DFT results

| Crystal | expt. | Method | Remark | Result |
|---|---|---|---|---|
| Ir2Si(001) [Pnma] on an Y3Ge4(001) [Cmcm] substrate | - | r2SCAN+rVV10 | - | ideal work of separation 3.62 J/m²; shortest film–substrate distance 2.44 angstrom; Φ(Ir2Si) − Φ(Y3Ge4) 2.23 eV |
| PbTe(110) [Fm-3m]/CuGaSe2(110) [I-42d] | - | r2SCAN+rVV10 with HSE06 band edges | - | VBO (PbTe relative to CuGaSe2) -0.0585 eV; CBO (PbTe relative to CuGaSe2) -1.04 eV |
| AgNb gate on amorphous HfSiO4 | - | DFT (r2SCAN) | a learned potential made the glass | work function Φ of the detached electrode 3.92 eV; work of adhesion W_ad for rigid separation 0.351 J/m² |
| Lu on Si(110) | - | r2SCAN with HSE06 band edges | - | electron Schottky barrier 0.475 eV; hole Schottky barrier 0.644 eV |
| vertical BN/ZrNI heterostructure of monolayers | - | r2SCAN+rVV10 with HSE06 band edges | - | CBO (BN relative to ZrNI) 3.13 eV |
| Ge(001)/LaSi interface | - | DFT (r2SCAN) | - | γ_int -0.271 J/m² |
| Ag(111)/Nb2C(01−12) | - | r2SCAN+rVV10 | - | ideal work of separation 2.41 J/m²; work of adhesion (limited to the metal's work of cohesion) 2.41 J/m²; Young's contact angle 18.3 degrees; separation between the metal and substrate slabs 2.01 angstrom |
| Ag(111) [Fm-3m]/MgCN2(01-12) [R-3m] contact | - | r2SCAN+rVV10 with HSE06 band edges | this method failed a lab check: a barrier's change between two metals on one substrate | electron Schottky barrier 2.61 eV; hole Schottky barrier 2.42 eV |
| Ni(001)/corundum-structured Al2O3(01−12) | Ni on Al2O3 (amorphous): Schottky barrier for electrons 2.9 eV (film, ALD oxide, Ni/Al2O3/Ni diodes, Fowler-Nordheim tunnelling) | r2SCAN+rVV10 with HSE06 band edges | - | electron Schottky barrier 4.18 eV |
| Pnma SrSnO3(010) on Pa-3 RuS2(100) | - | r2SCAN+rVV10 with HSE06 band edges | - | VBO (SrSnO3 relative to RuS2) -0.850 eV; CBO (SrSnO3 relative to RuS2) 0.975 eV |
| Tm(10-10) [P63/mmc] on a Bi2Te3(0001) [R-3m] substrate | - | r2SCAN+rVV10 | - | shortest film–substrate distance 2.79 angstrom; interface dipole potential step ΔV -1.12 eV |
| HfMo2(111) [Fd-3m] on a MnTiO3(0001) [R-3] substrate | - | r2SCAN+rVV10 | this method failed a lab check: work of separation | ideal work of separation 3.41 J/m² |